r2SCAN+U run on FeVO4 in I-4 finished: density = 2.17 g/cm³; vs experiment: FeVO4 (phase not stated): density 3.65 g/cm³ (crystalline phase)
r2SCAN meta-GGA run on orthorhombic SrZn in Cmcm (remark: the magnetic order is undecided) finished: magnetic moment = 0.07 μB per atom
r2SCAN meta-GGA run on monoclinic ScTa6Ge in Pm (remark: the magnetic order is undecided) finished: magnetic moment = 0.01 μB per atom
r2SCAN+rVV10 run on AgZnGaSe3 in Cm finished: shear modulus = 21 GPa, Young's modulus = 57 GPa